First-principles data

Task: estimate the r²SCAN result for the (10-11) surface of Zr2Co3Ir in R-3m (ending in Zr over Co).
Answer: vacuum work function 3.91 eV

Q: What does r²SCAN give for the (1 3 1) Sc3SbSe2 surface in C2/c, No. 15 (outermost layer Sc3SbSe2, subsurface Sc3SbSe2)?
A: The mean of the two principal surface stresses (tension positive) is 1.9 N/m.

Task: estimate the r²SCAN with HSE06 band edges result for Be at the B position (Be(B)) in BiBO3 in P21/c, No. 14 (remark: further charges may be stable).
Answer: 300 K emission peak width (FWHM) for capture of a CBM electron by the 0 charge state 0.72 eV

Task: estimate the r²SCAN result for the (01-12) Ta4Li2O11 surface in R-3c, No. 167 (outermost layer a half-occupied layer of Li, subsurface O, from the bulk band edges).
Answer: ionisation energy 8.61 eV